First-principles data

[DFT-PBE] CsCuWSe4 [I-4]: formation energy per atom = -0.63 eV atom⁻¹
[DFT-HSE06] tetragonal CsNaCoI4 [I-4]: formation energy per atom = -1.17 eV atom⁻¹
[DFT-r2SCAN] Ti4IrPtB2 [I4/mcm]: formation energy per atom = -0.83 eV atom⁻¹
[DFT-PBE] LiSrGe2 [Pnma]: formation energy per atom = -0.53 eV atom⁻¹
[DFT-r2SCAN] Li2Cu2IrO6 [C2/m]: formation energy per atom = -1.13 eV atom⁻¹
[DFT-r2SCAN] ScMgGa [P63/mmc]: formation energy per atom = -0.43 eV atom⁻¹
[DFT-PBE] cubic CoSbS [P213], treated as non-magnetic: formation energy per atom = -0.35 eV atom⁻¹
[DFT-r2SCAN] Li2MgZrO4 [I-4m2]: formation energy per atom = -2.95 eV atom⁻¹